DFT results

Crystal & Space group & System & Functional & Remark & Highest zone-center phonon frequency [cm-1] \\
\hline
WMoS4 & P-6m2 & at 1 GPa & LDA & without LO-TO splitting & 475 \\
GeHfO$_{3}$ & Pm$\bar{3}$m & - & PBEsol & without LO-TO splitting & 648 \\
MgBe$_{2}$P$_{2}$ & P$\bar{3}$m1 & - & LDA & without LO-TO splitting & 531 \\
YSc$_{2}$N$_{3}$ & Immm & at 8 GPa & PET-OMAD-S (machine-learned potential) & without LO-TO splitting & 576 \\